## gaseous Te(CF3), name: (trifluoromethyl)tellurium
G0W0@ωB97X-D3(BJ)//ωB97X-D3(BJ) results
remark: not checked against measurements
binding energy of occupied level 1, counted from the highest, with levels of like energy grouped: 9.0 eV
binding energy of occupied level 2, counted from the highest, with levels of like energy grouped: 9.4 eV
binding energy of occupied level 3, counted from the highest, with levels of like energy grouped: 10.5 eV
binding energy of occupied level 4, counted from the highest, with levels of like energy grouped: 12.2 eV
binding energy of occupied level 5, counted from the highest, with levels of like energy grouped: 15.4 eV
binding energy of occupied level 6, counted from the highest, with levels of like energy grouped: 16.0 eV

## gaseous TeH(tBu), name: (tert-butyl)hydridotellurium
G0W0@ωB97X-D3(BJ)//ωB97X-D3(BJ) results
binding energy of occupied level 1, counted from the highest, with levels of like energy grouped: 8.0 eV

## gaseous GeCl3(OSiH3), name: trichloro(siloxy)germane
G0W0@ωB97X-D3(BJ)//ωB97X-D3(BJ) results
binding energy of occupied level 1, counted from the highest, with levels of like energy grouped: 12.0 eV
binding energy of occupied level 2, counted from the highest, with levels of like energy grouped: 12.3 eV
binding energy of occupied level 3, counted from the highest, with levels of like energy grouped: 12.3 eV
binding energy of occupied level 4, counted from the highest, with levels of like energy grouped: 12.9 eV
binding energy of occupied level 5, counted from the highest, with levels of like energy grouped: 13.9 eV
binding energy of occupied level 6, counted from the highest, with levels of like energy grouped: 15.2 eV

## gaseous PMe2(OSiMe3), name: dimethyl(trimethylsiloxy)phosphine
G0W0@ωB97X-D3(BJ)//ωB97X-D3(BJ) results
binding energy of occupied level 1, counted from the highest, with levels of like energy grouped: 8.5 eV
binding energy of occupied level 2, counted from the highest, with levels of like energy grouped: 10.3 eV
binding energy of occupied level 3, counted from the highest, with levels of like energy grouped: 10.8 eV
binding energy of occupied level 4, counted from the highest, with levels of like energy grouped: 11.4 eV
binding energy of occupied level 5, counted from the highest, with levels of like energy grouped: 12.7 eV
binding energy of occupied level 6, counted from the highest, with levels of like energy grouped: 12.9 eV

## gaseous SrCp2, name: bis(cyclopentadienyl)strontium
G0W0@ωB97X-D3(BJ)//ωB97X-D3(BJ) results
binding energy of occupied level 1, counted from the highest, with levels of like energy grouped: 8.1 eV

## gaseous ScHCl2, name: dichlorohydridoscandium
G0W0@ωB97X-D3(BJ)//ωB97X-D3(BJ) results
remark: not checked against measurements
binding energy of occupied level 1, counted from the highest, with levels of like energy grouped: 10.9 eV
binding energy of occupied level 2, counted from the highest, with levels of like energy grouped: 12.1 eV
binding energy of occupied level 3, counted from the highest, with levels of like energy grouped: 12.3 eV
binding energy of occupied level 4, counted from the highest, with levels of like energy grouped: 12.7 eV
binding energy of occupied level 5, counted from the highest, with levels of like energy grouped: 13.3 eV
binding energy of occupied level 6, counted from the highest, with levels of like energy grouped: 24.4 eV

## gaseous SiH2(iPr), name: dihydrido(isopropyl)silicon
G0W0@ωB97X-D3(BJ)//ωB97X-D3(BJ) results
remark: not checked against measurements
binding energy of occupied level 1, counted from the highest, with levels of like energy grouped: 8.3 eV
binding energy of occupied level 2, counted from the highest, with levels of like energy grouped: 10.7 eV
binding energy of occupied level 3, counted from the highest, with levels of like energy grouped: 10.9 eV
binding energy of occupied level 4, counted from the highest, with levels of like energy grouped: 12.1 eV
binding energy of occupied level 5, counted from the highest, with levels of like energy grouped: 12.3 eV
binding energy of occupied level 6, counted from the highest, with levels of like energy grouped: 12.5 eV

## gaseous Ti(OMe)4(AsH3), name: (arsine)tetramethoxotitanium
G0W0@ωB97X-D3(BJ)//ωB97X-D3(BJ) results
remark: not checked against measurements
binding energy of occupied level 1, counted from the highest, with levels of like energy grouped: 9.8 eV
binding energy of occupied level 2, counted from the highest, with levels of like energy grouped: 10.1 eV
binding energy of occupied level 3, counted from the highest, with levels of like energy grouped: 10.2 eV
binding energy of occupied level 4, counted from the highest, with levels of like energy grouped: 10.8 eV
binding energy of occupied level 5, counted from the highest, with levels of like energy grouped: 11.3 eV
binding energy of occupied level 6, counted from the highest, with levels of like energy grouped: 12.8 eV